Simulation summary

rhombohedral Nb2O8Ra3 (R-3m) by r²SCAN+rVV10 → volume 18.2 Å³ per atom